formula	symmetry	system	theory	remark	a-axis lattice thermal conductivity of a single 100 nm grain [W/(m K)]	b-axis κph within one 100 nm crystallite [W/(m K)]	intragrain lattice thermal conductivity along c for a grain size of 100 nm [W/(m K)]
double perovskite NaLa2OsO6	-	at 600 K	r2SCAN meta-GGA	-	1.5	1.4	1.5
Mg3MoN4	C2/m	at 600 K	r2SCAN meta-GGA	-	6.6	4.8	5.0
BaAl2Te4	P4/nbm	at 600 K	r2SCAN+rVV10	-	0.62	0.62	1.2
Sr3BiP	Pnma	at 300 K	r2SCAN+rVV10	-	0.67	0.81	0.61
CaBe2N2	I4/mcm	at 600 K	r2SCAN meta-GGA	-	9.7	9.7	3.4
ZnCo3O7	R-3	at 600 K	r2SCAN+U	-	8.9	8.9	2.0
ScBr3	R-3	at 300 K	r2SCAN+rVV10	-	1.9	1.9	0.56
NaAl(AsO4)F	C2/c	at 600 K	r2SCAN meta-GGA	-	3.0	2.9	2.4
Cu2ZnGeTeS3	Cm	at 300 K	r2SCAN meta-GGA	-	3.1	3.0	2.7
zinc chromate(VI)	Cmcm	at 600 K	r2SCAN meta-GGA	-	2.8	1.9	1.8
Ca2Zr3O8	C2/m	at 600 K	r2SCAN meta-GGA	-	1.9	2.9	3.0
InB5O8(OH)2	C2	at 300 K	r2SCAN meta-GGA	-	9.1	9.2	7.3
sigma-phase Ta2Al	-	at 600 K	r2SCAN meta-GGA	metallic, and in good metals electrons carry most of the heat; the lattice part leaves out scattering by electrons, so may be too high	4.3	4.3	9.9
NiTaO4	P2/c	at 600 K	r2SCAN+U	-	3.4	2.6	3.3
Cu2ZnSiTe3S	Cm	at 300 K	r2SCAN meta-GGA	-	3.1	3.0	2.7
Ti3Ni4Bi4	I-42m	at 300 K	r2SCAN meta-GGA	-	4.0	4.0	3.4
Sr7Hf(BO3)6	R-3	at 300 K	r2SCAN meta-GGA	-	0.92	0.92	1.1
Sr2Ag2SbP	P-6m2	at 300 K	r2SCAN+rVV10	-	1.4	1.4	0.77
Co2FeGeO6	R3	at 300 K	r2SCAN+U	-	9.2	9.2	7.3
Sr2La2O5	Cmce	at 300 K	r2SCAN meta-GGA	-	1.9	1.7	2.0
FeRuO4	I4_1md	at 300 K	r2SCAN+U	-	8.8	8.8	9.8
SrGaPO	P6_3mc	at 300 K	r2SCAN meta-GGA	-	7.9	7.9	3.6
BaMgTe2O7	Ama2	at 300 K	r2SCAN meta-GGA	-	4.6	1.1	3.0
Sr2Bi2Se5	P-3m1	at 300 K	r2SCAN+rVV10	-	2.0	2.0	0.49
Cd2(SeO3)F2	Pnma	at 300 K	r2SCAN meta-GGA	-	1.4	1.7	1.2
Mg2OS	Pmmn	at 600 K	r2SCAN meta-GGA	-	3.4	5.5	2.4
MgAl2Se4	I-42m	at 300 K	r2SCAN+rVV10	-	8.6	8.6	3.2
MnSeS	R3m	at 600 K	r2SCAN+rVV10	-	12	12	0.69
La2MnN3	Immm	at 300 K	r2SCAN meta-GGA	-	7.2	8.4	5.3
SrCaSn	Pnma	at 600 K	r2SCAN meta-GGA	-	0.79	0.93	0.84
Gd2TiO5	P2_1/c	at 600 K	r2SCAN meta-GGA	-	1.3	1.8	1.4
LiCrSnS4	Imma	at 600 K	r2SCAN meta-GGA	-	3.3	3.1	2.7